CaInAl (space group #62); r²SCAN; average volume per atom: 24.7 A^3/atom
U2RuC2 (space group #139); r²SCAN; mean net atomic charge of U from Bader analysis: 1.80 e; mean net atomic charge of Ru from Bader analysis: -0.50 e; mean net atomic charge of C from Bader analysis: -1.55 e
SrLa2GeN4 (space group #63); r²SCAN; ΔE_f: -1.04 eV per atom
BaSrSi (space group Pnma); r²SCAN; electron density-of-states effective mass: 1.2 mₑ; N_c at 300 K: 3.5e+19 cm⁻³; energy separation between the two lowest conduction bands: 0.15 eV; hole eff. mass: 1.9 mₑ; m_dh*: 2.8 mₑ; N_V (300 K): 1.2e+20 cm⁻³
LiMnAlO4 (space group Imma); r2SCAN+U; electron density-of-states effective mass: 2.7 mₑ; N_c at 300 K: 1.1e+20 cm⁻³; separation between the lowest conduction band and the next one of the same spin: 0.00 eV; hole eff. mass: 4.1 mₑ; m_dh*: 8.9 mₑ; N_V (300 K): 6.7e+20 cm⁻³
Mn3Ge (space group #59); r²SCAN; Mn 3d projected DOS at the Fermi level (states/eV per Mn atom): 0.57; Ge 4s projected DOS at the Fermi level (states/eV per Ge atom): 0.022; Ge 4p projected DOS at the Fermi level (states/eV per Ge atom): 0.20
MAX-phase V2GaN; r²SCAN; small-sphere absorption in water over the 400–700 nm range: 12 μm²/μm³; small-sphere absorption in water over the 700–1350 nm range: 4.7 μm²/μm³
LaIrBr (space group P-3m1); r2SCAN+rVV10; La 5d projected DOS at the Fermi level (states/eV per La atom): 0.10; La 4f projected DOS at the Fermi level (states/eV per La atom): 0.027; Ir 5d projected DOS at the Fermi level (states/eV per Ir atom): 0.46; Br 4p projected DOS at the Fermi level (states/eV per Br atom): 0.029
Ag3ReBr2Cl6 (space group #12); r²SCAN; average spin moment m_s per Re site including the moments it induces: 1.98 Bohr magnetons
Na3BiSc2Se6 (space group #12); r²SCAN; E(VB) − E(VB−1): 0.14 eV
La2IrPdAs2O2 (space group P-4m2); r²SCAN; average volume per atom: 18.6 A^3/atom
K3Sr2SbO6 (space group #12); r²SCAN; electron effective mass m*: 0.44 mₑ
C4H7NO5 (space group P212121); r2SCAN+rVV10; average atomic basin volume of carbon from Bader analysis: 5.4 Å³; average atomic basin volume of hydrogen from Bader analysis: 3.0 Å³; average atomic basin volume of oxygen from Bader analysis: 15.5 Å³; average atomic basin volume of nitrogen from Bader analysis: 15.4 Å³
La3MgO (space group #44); r2SCAN+rVV10; intraband plasma frequency: 2.79 eV; RMS Fermi velocity: 2.95 ×10⁵ m/s; bulk resistivity × electron mean free path: 19.9 ×10⁻¹⁶ Ω m²; minimum plasma frequency: 2.43 eV; max. plasma freq.: 3.09 eV; ρλ product along the best axis: 17.1 ×10⁻¹⁶ Ω m²
Y3Zn4Ge4 (space group #71); r²SCAN; mean net atomic charge of Y from Bader analysis: 1.64 e; mean net atomic charge of Zn from Bader analysis: -0.17 e; mean net atomic charge of Ge from Bader analysis: -1.06 e
CrNiSb2 (space group #164); r²SCAN; volume dependence of the magnetic moment, ∂ln m/∂ln V: 0.72; bulk modulus of elasticity: 90.2 GPa
ZrCo5Ga7 (space group #44); r²SCAN; average volume per atom: 13.6 A^3/atom
vanadium metal (space group #229); r²SCAN; ε_2^inter(0.5 eV): 5.6; ε_2^inter(0.75 eV): 7.3; ε_2^inter(1 eV): 9.0; ε_2^inter(1.25 eV): 8.8; ε_2^inter(1.5 eV): 9.8; ε_2^inter(2 eV): 20
CeY2UO8 (space group Pmmm); r²SCAN; average volume per atom: 12.7 A^3/atom
Ba3Au2Sn4 (space group #12); r²SCAN; avg. Im ε_inter for λ from 800 to 2500 nm: 21
Nd3AgSiS7 (space group #173); r²SCAN; rigidity modulus: 36.5 GPa; Young's modulus E: 93.7 GPa; transverse contraction ratio: 0.28; mass per unit volume: 4.95 g/cc; bulk modulus of elasticity: 71.3 GPa; elastic anisotropy index Aᵁ: 0.03
SnB2S4 (space group #14); r²SCAN; rigidity modulus: 22.8 GPa; Young's modulus E: 57.1 GPa; transverse contraction ratio: 0.25; mass per unit volume: 3.39 g/cc; bulk modulus of elasticity: 34.0 GPa; elastic anisotropy index Aᵁ: 2.2
ZrNi6Ge6 (space group P6/mmm); r²SCAN; ε_2^inter(0.5 eV): 40; ε_2^inter(0.75 eV): 23; ε_2^inter(1 eV): 20; ε_2^inter(1.25 eV): 27; ε_2^inter(1.5 eV): 23; ε_2^inter(2 eV): 23
TiPt3 (space group #59); r²SCAN; small-sphere absorption in water over the 400–700 nm range: 7.0 μm²/μm³; small-sphere absorption in water over the 700–1350 nm range: 3.3 μm²/μm³